Computed values

ordered Si0.5Ge0.5O2 (P1)
functional: r²SCAN+D3(BJ)-ATM
remark: doubtful: it includes the strain energy of another functional's geometry
energy of mixing from SiO2 and GeO2 in the C2/c structure: 11.54 meV/atom